[r2SCAN meta-GGA] SrMg4Sn4 intermetallic (P4/mmm, no. 123): crystal density = 4.66 g/cc, energy relative to competing phases = 71 meV/atom, energy of cohesion = 2.71 eV/atom, total density of states (TDOS) at E_F = 0.32 per eV per atom
[r²SCAN+rVV10] Cs3OCl (P63/mmc, no. 194): crystal density = 4.32 g/cc, energy relative to competing phases = 18 meV/atom, energy of cohesion = 2.95 eV/atom
[r2SCAN meta-GGA] sodium gallium germanide Na4GaGe (P4/nmm, no. 129): crystal density = 2.18 g/cc, energy relative to competing phases = 83 meV/atom, total density of states (TDOS) at E_F = 0.29 per eV per atom
[r2SCAN meta-GGA] Be3ZnPo4 (I-42m, no. 121): crystal density = 7.20 g/cc, energy relative to competing phases = 9 meV/atom, energy of cohesion = 2.86 eV/atom